Calculated properties

| Compound | Space group | Case | Method | Remark | Result | measured |
|---|---|---|---|---|---|---|
| beta-Si3N4 | P63/m | S atom occupying a N lattice site (S_N), nitrogen site having 3 silicon neighbours, mean distance 1.73 Å, excess of spin-up over spin-down worth 0 μB at charge +1 and 1 μB at charge 0 | DD-r2SCAN | one charge is never the lowest (negative U) | charge-state transition level (+/0) referenced to the VBM 4.71 eV; donor ionization energy (+/0) 2.24 eV | - |
| 2H-MoS2 | P63/mmc | Cr on Mo's site | G₀W₀@r2SCAN + r2SCAN+rVV10 relaxation energies | less sure for a partly filled d or f shell; not converged with the cell's size; not checked against measurements | acceptor ionization energy (0/-) 1.20 eV | - |
| cubic Sc2O3 | - | As atom occupying a Sc lattice site (As_Sc), 8a site, CN = 6 (O), d_avg = 2.12 Å | HSE06 | the host's gap may be too narrow | charge-state transition level (2+/0) referenced to the VBM 3.01 eV; charge-state transition level (2+/0) under the CBM 2.71 eV | - |
| cubic BN | - | H interstitial (H_i) | G₀W₀@r2SCAN + r2SCAN relaxation energies | a charge may not be stable; the host's gap may be too narrow; not converged with the cell's size; not checked against measurements | charge-state transition level (+/0) referenced to the VBM 4.47 eV; acceptor ionization energy (0/-) 4.48 eV | - |
| Mn substituting for Se in free-standing monolayer 2H-WSe2 | - | - | r2SCAN+rVV10 with spin–orbit coupling | such values missed their lab check | charge-state transition level (+/0) referenced to the VBM -0.33 eV; donor ionization energy (+/0) 1.74 eV; vacuum-referenced (+1/0) charge transition level -5.42 eV; acceptor ionization energy (0/-) 1.46 eV; charge-state transition level (0/-) under the CBM -0.05 eV; vacuum-referenced (0/-1) charge transition level -3.63 eV | - |
| Cl on Se's site in free-standing monolayer 1T-HfSe2 | - | - | HSE06 | a shallow level, mostly set by the cell's size; depends on the cell's size; such values missed their lab check | charge-state transition level (+/0) referenced to the VBM 1.14 eV; donor ionization energy (+/0) 0.23 eV; vacuum-referenced (+1/0) charge transition level -5.00 eV | - |
| ordered Hf0.5Zr0.5O2 | P-1 | Cr atom occupying a Zr lattice site (Cr_Zr), ordered alloy | DD-RSH-CAM | less sure for a partly filled d or f shell; this method missed its lab check | charge-state transition level (+/0) referenced to the VBM 0.70 eV; donor ionization energy (+/0) 5.82 eV; acceptor ionization energy (0/-) 1.45 eV; charge-state transition level (0/-) under the CBM 5.07 eV; charge-state transition level (-/2-) referenced to the VBM 5.00 eV; charge-state transition level (-/2-) under the CBM 1.52 eV | - |
| 2H-WS2 | - | Er atom occupying a W lattice site (Er_W) | DD-RSH-CAM + a hydrogenic model with r2SCAN's band mass | the carriers may be the host's own; this method missed its lab check; 4f levels left out | acceptor ionization energy (0/-) 0.09 eV; charge-state transition level (0/-) under the CBM 1.53 eV | - |
| wurtzite AlN | P63mc | Ge on N's site, net spin 3 μB at charge +2 and 2 μB at charge +1 | HISS | this method missed its lab check | charge-state transition level (2+/+) referenced to the VBM 2.18 eV; charge-state transition level (2+/+) under the CBM 4.44 eV | - |
| α-GaN | - | Ge atom occupying a N lattice site (Ge_N), ground-state structure at each charge state q | r2SCAN | not checked against measurements | charge-state transition level (+/0) referenced to the VBM 0.90 eV; pressure derivative of the (+1/0) level position above the valence-band maximum 1 meV/GPa; pressure derivative of the (+1/0) level depth below the conduction-band minimum 34 meV/GPa | - |
| Ni substituting for Te in free-standing monolayer 2H-MoTe2 | - | - | r2SCAN+rVV10 with spin–orbit coupling | such values missed their lab check | charge-state transition level (+/0) referenced to the VBM -0.23 eV; donor ionization energy (+/0) 1.27 eV; vacuum-referenced (+1/0) charge transition level -5.18 eV; acceptor ionization energy (0/-) 0.86 eV; charge-state transition level (0/-) under the CBM 0.18 eV; vacuum-referenced (0/-1) charge transition level -4.08 eV | - |
| diamond cubic Si | Fd-3m | B-vacancy complex (V_Si–B_Si), spin magnetic moments of 1 and 2 μB in charge states 0 and -1, respectively | DD-r2SCAN | the spin is unsure | acceptor ionization energy (0/-) 0.69 eV; charge-state transition level (0/-) under the CBM 0.46 eV | - |
| sapphire (Al2O3) | - | oxygen–aluminum divacancy (V_O–V_Al), ground-state structure at each charge state q | HSEsol | not checked against measurements | acceptor ionization energy (0/-) 1.61 eV; pressure derivative of the (0/-1) level position above the valence-band maximum 2 meV/GPa; pressure derivative of the (0/-1) level depth below the conduction-band minimum 47 meV/GPa | - |
| 4H-SiC | - | H atom occupying a C lattice site (H_C), 2a site, CN = 4 (Si), d_avg = 1.89 Å | G₀W₀@r2SCAN + r2SCAN relaxation energies | the host's gap may be too narrow; not converged with the cell's size; not checked against measurements | charge-state transition level (+/0) referenced to the VBM 2.16 eV; acceptor ionization energy (0/-) 2.77 eV | - |
| t-ZrO2 | - | As atom occupying an O lattice site (As_O) | r2SCAN with HSE06 band edges | the host's gap may be too narrow; this method missed its lab check | charge-state transition level (+/-) referenced to the VBM 3.62 eV; charge-state transition level (+/-) under the CBM 2.09 eV | - |
| ordered PbZr0.5Ti0.5O3 | R3m | Al atom occupying a Pb lattice site (Al_Pb), 3a site, CN = 9 (O), d_avg = 2.77 Å | HSE06 | the host's gap is unsure; not checked against measurements | charge-state transition level (+/0) referenced to the VBM 3.06 eV; donor ionization energy (+/0) 0.87 eV | - |
| baddeleyite-type HfO2 | - | O vacancy (V_O), 4-fold Hf-coordinated O site, mean distance 2.20 Å, total magnetic moment 1 μB for q = +1 and 0 μB for q = 0, metastable configuration for q = +1 | DD-r2SCAN | - | charge-state transition level (+/0) referenced to the VBM 4.19 eV; donor ionization energy (+/0) 2.39 eV | - |
| cubic AlP | - | Cu interstitial (Cu_i) | HSE06 + a hydrogenic model with r2SCAN's band mass | a lower state may be missing; not converged with the cell's size; less sure for a partly filled d or f shell; this method missed its lab check | charge-state transition level (+/0) referenced to the VBM 2.23 eV; donor ionization energy (+/0) 0.05 eV | - |
| Cu2O | Pn-3m | F on O's site | G₀W₀@r2SCAN + r2SCAN relaxation energies | spin-orbit coupling matters here, and is left out; may be too deep; the carriers probably lie mostly on the host's atoms; not converged with the cell's size; not checked against measurements | acceptor ionization energy (0/-) 0.64 eV | - |
| 3C-GaP | - | N atom occupying a P lattice site (N_P) | DD-RSH-CAM | - | acceptor ionization energy (0/-) 2.16 eV; charge-state transition level (0/-) under the CBM 0.16 eV | GaP (F-43m): defect level below the conduction band 0.01 eV (for N, isoelectronic trap (acceptor-like), N on P site) |
| vacancy of S beside a vacancy of S across the layer in free-standing monolayer GeS (puckered) | - | - | rev-vdW-DF2 | an unsure charge correction; such values missed their lab check | charge-state transition level (-/2-) referenced to the VBM 1.69 eV; charge-state transition level (-/2-) under the CBM -0.03 eV; vacuum-referenced (-1/-2) charge transition level -3.47 eV | - |
| rhombohedral YOF | R-3m | interstitial Mo | G₀W₀@r2SCAN + r2SCAN relaxation energies | a lower state may be missing; less sure for a partly filled d or f shell; an unsure finite-size correction; the host's gap may be too narrow; not converged with the cell's size; not checked against measurements | charge-state transition level (3+/2+) referenced to the VBM 2.62 eV | - |
| anatase TiO2 | I41/amd | F on O's site | r2SCAN with HSE06 band edges + a hydrogenic model with r2SCAN's band mass | the host's gap is unsure; this method missed its lab check | charge-state transition level (+/0) referenced to the VBM 3.63 eV; donor ionization energy (+/0) 0.00 eV | - |
| LiNbO3-type TaLiO3 | - | Mo interstitial (Mo_i) | HSE06 | a lower state may be missing; less sure for a partly filled d or f shell; an unsure finite-size correction; the host's gap is unsure; the guest may have taken a host atom's site; this method missed its lab check | charge-state transition level (6+/5+) referenced to the VBM 2.23 eV; charge-state transition level (6+/5+) under the CBM 3.26 eV | - |